First-principles data

Formula, Space group, Functional, Density [g/cm^3], Energy relative to the most stable decomposition products [meV per atom], Cohesive energy [eV per atom], DOS at the Fermi level [per eV per atom]
Hf7TaC8, Fm-3m, r2SCAN, 12.90, -1, 8.15, 0.14
monoclinic ScIrO₄, "P2/c, monoclinic", r2SCAN, 7.35, 74, 5.76, 0.21